Simulation summary

Task: estimate the r2SCAN+rVV10 result for PaSe₅ [Cmcm, #63].
Answer: computed band-gap energy (incl. SOC) 0.00 eV

Q: What does HSE06 give for BiPmBa₂O₆ [C2/m, #12] (remark: 4f levels left out)?
A: The computed VBM–CBM gap is 3.56 eV.

Task: estimate the r²SCAN result for AgPt₅Pd₂ [Pbam, #55].
Answer: formation enthalpy -0.01 eV/atom

Q: What does r2SCAN+U+rVV10 give for WNaKCl₆ [P3̄1c, #163]?
A: The paramagnetic Curie–Weiss temperature is -0.17 K.